First-principles data

crystal	space group	theory	total magnetic moment per atom [μB/atom]
cubic ThMnRh<sub>2</sub>	Fm-3m	DFT (r2SCAN)	1.16